| Compound | Case | Method | Remark | Layer-resolved hole fraction (layer 3 from the bottom, n_h = 1×10¹³ cm⁻²) | Layer-resolved hole fraction (layer 4 from the bottom, n_h = 1×10¹³ cm⁻²) | Layer-resolved hole fraction (layer 1 from the bottom, n_h = 0.3×10¹³ cm⁻²) | Layer-resolved hole fraction (layer 2 from the bottom, n_h = 0.3×10¹³ cm⁻²) | Layer-resolved hole fraction (layer 3 from the bottom, n_h = 0.3×10¹³ cm⁻²) | Layer-resolved hole fraction (layer 4 from the bottom, n_h = 0.3×10¹³ cm⁻²) |
|---|---|---|---|---|---|---|---|---|---|
| MoSe2 (4 layers, stacked AbA BcB CaC AbA) | stacking written from the bottom layer up, anion sites capitalized, field-effect doping with two symmetric gates, 300 K electronic temperature, no relaxation upon doping | DFT-LDA | not checked against measurements | 0.49 | 0.24 | 0.02 | 0.21 | 0.52 | 0.25 |
| WS2 (4 layers, stacked AbA BcB CaC AbA) | stacking written from the bottom layer up, anion sites capitalized, field-effect doping with two symmetric gates, 300 K electronic temperature, no relaxation upon doping | rev-vdW-DF2 with spin-orbit coupling | not checked against measurements | 0.45 | 0.20 | 0.05 | 0.28 | 0.48 | 0.20 |